YZnAsS in R-3m
functional: rVV10
G_H: 20.81 GPa
Hill-averaged Young's modulus: 56.30 GPa
elastic stiffness constant C11: 94.02 GPa
elastic stiffness constant C12: 51.73 GPa
elastic stiffness constant C13: 48.69 GPa
elastic stiffness constant C33: 88.23 GPa

Al2Zn4Cd in C2/m
functional: GGA-PBEsol
V/N: 16.2 Å³ per atom